formula, space group, system, method, atomic volume [Å³ per atom]
Ga3AlIn2As4Sb2, "Cm, monoclinic", -, PBE0+SOC, 27
BiY6O12, "R-3, rhombohedral", -3% biaxial strain in the (11-20) plane, HSE06, 13
AlV, "R-3m, rhombohedral", -, GGA-PBEsol, 14
Al4CaAs4Se, "R3m, rhombohedral", -, GGA-PBEsol, 25